{"formula": "ScB5N6", "sg": "Amm2", "case": "lattice parameters set to AlB5N6 values", "xc": "revPBE", "remark": "doubtful", "average electron effective mass [m_e]": 0.68}
{"formula": "FeZn3C4", "sg": "Immm", "case": "at 4 GPa", "xc": "PBEsol", "calculated E_gap [eV]": 0.0}
{"formula": "half-Heusler HfNiSi", "case": "(001) plane strained biaxially by -1.5%", "xc": "PBEsol", "ρ [g cm⁻³]": 9.595, "mean nearest-neighbor separation [Å]": 2.462, "minimum distance from Hf to its nearest neighbors [Å]": 2.462, "distance from Hf to its farthest first-shell neighbor [Å]": 2.462, "relative change in the (001) interplanar spacing [%]": 1.113}
{"formula": "InAlSb2", "sg": "P3m1", "case": "+2% uniaxial strain along [11-20], other dimensions held", "xc": "HSE06", "calculated minimum direct band gap [eV]": 0.777}